When CNNbTi [R3m, no. 160] is calculated with PBE, the density of states within about 0.2 eV of the Fermi level is 0.339 states/eV per atom and the mean Fermi velocity is 6.361 10⁵ m/s.
We ran revPBE on C3GeSi4 [Cm, no. 8] (under uniaxial strain of -1.5% in the [010] direction) and found that its density of states within about 0.2 eV of the Fermi level is 0.146 states/eV per atom.
When Fe6MnPt [Cmmm, no. 65] (at a pressure of 3 GPa) is calculated with PBE, the density of states within about 0.2 eV of the Fermi level is 1.022 states/eV per atom, the spin polarisation near the Fermi level is 16.82 % and the largest spin moment on one atom is 2.469 μB.
When rock-salt LuS [Fm-3m, no. 225] (biaxially strained by -2% in the (110) plane) is calculated with PBE+D3(BJ) (remark: doubtful: the k-mesh, or the interpolation on it, may be too coarse), the density of states within about 0.2 eV of the Fermi level is 0.384 states/eV per atom and the mean Fermi velocity is 9.679 10⁵ m/s.
We ran RPBE on Cs2TaBiS6 [Fm-3m] (on the lattice of Cs2TaNbS6) and found that its density of states within about 0.2 eV of the Fermi level is 0.844 states/eV per atom.
We ran PBE+rVV10L on SiGe7 [Cm] (at 1 GPa) and found that its density of states within about 0.2 eV of the Fermi level is 0.026 states/eV per atom.
We ran r2SCAN on fluorite-type H2Lu (biaxially strained by -1% in the (111) plane) and found that its density of states within about 0.2 eV of the Fermi level is 0.180 states/eV per atom, its mean Fermi velocity is 7.713 10⁵ m/s, its energy relative to the unstrained cell is 2.070 meV/atom and its mean in-plane stress, positive in tension is -2.505 GPa.
When Fe2CoPd [P4/mmm] is calculated with r2SCAN, the density of states within about 0.2 eV of the Fermi level is 0.396 states/eV per atom, the mean Fermi velocity is 5.265 10⁵ m/s, the spin polarisation near the Fermi level is -40.42 % and the largest spin moment on one atom is 3.146 μB.
When Dy2KRbS4 [C2/m, no. 12] (biaxially strained by -3% in the (001) plane) is calculated with PBE, the density of states within about 0.2 eV of the Fermi level is 1.195 states/eV per atom, the spin polarisation near the Fermi level is -100 %, the largest spin moment on one atom is 4.814 μB, the energy relative to the unstrained cell is 14.42 meV/atom and the mean in-plane stress, positive in tension is -2.998 GPa.
We ran PBEsol on NTiZr2 [P6_3/mmc, no. 194] and found that its density of states within about 0.2 eV of the Fermi level is 0.901 states/eV per atom.
When Mn2IrCo [C2/m] (at 7.5 GPa) is calculated with WC (remark: not the ground state), the density of states within about 0.2 eV of the Fermi level is 1.457 states/eV per atom, the mean Fermi velocity is 2.864 10⁵ m/s and the largest spin moment on one atom is 0.000 μB.
When CdI2-type PtSe2 (biaxially strained by +3% in the (0001) plane) is calculated with LDA, the density of states within about 0.2 eV of the Fermi level is 0.261 states/eV per atom.
When HfS2 [P-3m1, no. 164] (cell parameters taken from NbS2) is calculated with LDA (VWN), the density of states within about 0.2 eV of the Fermi level is 0.145 states/eV per atom.
When Ga2IrMn [P4/mmm, no. 123] (under uniaxial strain of +1% in the [100] direction) is calculated with optB88-vdW, the density of states within about 0.2 eV of the Fermi level is 0.399 states/eV per atom, the mean Fermi velocity is 5.507 10⁵ m/s, the spin polarisation near the Fermi level is -12.64 % and the largest spin moment on one atom is 2.352 μB.
We ran PBEsol on AlLuNiRe [F-43m, no. 216] and found that its density of states within about 0.2 eV of the Fermi level is 0.798 states/eV per atom.
When fluorite-type NiSi2 is calculated with RPBE, the density of states within about 0.2 eV of the Fermi level is 0.303 states/eV per atom and the mean Fermi velocity is 6.861 10⁵ m/s.
We ran r²SCAN+rVV10 on PtSTe [R3m, no. 160] (remark: doubtful) and found that its density of states within about 0.2 eV of the Fermi level is 0.300 states/eV per atom.
When Cd2AsCl [R-3m] is calculated with PBE, the density of states within about 0.2 eV of the Fermi level is 0.208 states/eV per atom and the mean Fermi velocity is 5.582 10⁵ m/s.
When Bi2GaIn [R3m, no. 160] is calculated with optB86b-vdW, the density of states within about 0.2 eV of the Fermi level is 0.113 states/eV per atom.
When a sheet of ReWS2Se2 (on the lattice of NbWS2Se2) is calculated with r2SCAN, the density of states within about 0.2 eV of the Fermi level is 0.301 states/eV per atom, the spin polarisation near the Fermi level is 19.29 % and the largest spin moment on one atom is 0.281 μB.
When BrFePRb [Cc, no. 9] (under uniaxial strain of +3% in the [001] direction) is calculated with r2SCAN (remark: doubtful), the density of states within about 0.2 eV of the Fermi level is 0.550 states/eV per atom.
We ran r²SCAN+rVV10 on C4NbTa2V [Pmm2, no. 25] (under uniaxial strain of -1.5% in the [100] direction) (remark: doubtful: the average over energy may be far from the value at the Fermi level itself, and can even change the other way) and found that its density of states within about 0.2 eV of the Fermi level is 0.392 states/eV per atom.
When AuH4Sc [Cmmm, no. 65] (cell parameters taken from AuGaH4) is calculated with LDA, the density of states within about 0.2 eV of the Fermi level is 0.188 states/eV per atom.
When C5Sn [P3m1, no. 156] is calculated with r2SCAN, the density of states within about 0.2 eV of the Fermi level is 0.144 states/eV per atom.
When FeB-type CuY is calculated with PBE, the density of states within about 0.2 eV of the Fermi level is 0.679 states/eV per atom.
When Ag3Zn2 [R-3m, no. 166] is calculated with PBEsol (remark: doubtful), the density of states within about 0.2 eV of the Fermi level is 0.261 states/eV per atom.
When Hg6MgZr [P-6m2, no. 187] is calculated with r2SCAN, the density of states within about 0.2 eV of the Fermi level is 0.470 states/eV per atom.
We ran PBEsol on CaCu2O4Sr [P4/mmm, no. 123] (biaxially strained by -0.5% in the (001) plane) and found that its density of states within about 0.2 eV of the Fermi level is 0.174 states/eV per atom and its energy relative to the unstrained cell is 1.014 meV/atom.
We ran PBEsol on As2Ba2CSc2 [P-6m2, no. 187] (remark: doubtful) and found that its density of states within about 0.2 eV of the Fermi level is 0.487 states/eV per atom.
We ran PBEsol on MgSb2Si [P4/mmm, no. 123] and found that its density of states within about 0.2 eV of the Fermi level is 0.520 states/eV per atom.
When CN2Nb2Ta [P3m1, no. 156] is calculated with PBE, the density of states within about 0.2 eV of the Fermi level is 0.411 states/eV per atom.
We ran revPBE on Mg2PdZn [P4/mmm] (-0.5% uniaxial strain along [001]) and found that its density of states within about 0.2 eV of the Fermi level is 0.305 states/eV per atom, its energy relative to the unstrained cell is 0.090 meV/atom and its uniaxial stress, positive in tension is -0.306 GPa.